Computed values

When orthorhombic Ti12Zn3Sn in Pmmm is calculated with r2SCAN, the DOS(EF) is 0.61 per eV per atom.